Computed values

When Ru4NiPdAl4 [#38] is calculated with PET-OMat-S (machine-learned potential) (remark: doubtful: the cell and its end members may not have kept one structure), the Ru2NiAl2–Ru2PdAl2 mixing energy (I4mm endmembers as reference) is 18.98 meV atom⁻¹.